Simulation summary

[DD-r²SCANH] SrSnHgO2Cl2 in Cm: theoretical min. direct gap = 4.414 eV
[SCAN+rVV10] Na2CdSiSe2Te2 in C2: theoretical min. direct gap = 1.822 eV
[HSE] ZnAl2O4 (zinc aluminate) in Imma: theoretical min. direct gap = 5.246 eV
[optB88-vdW] Na2HgSe2 in I4/mmm, -1.6% biaxial strain in the (001) plane: theoretical min. direct gap = 1.313 eV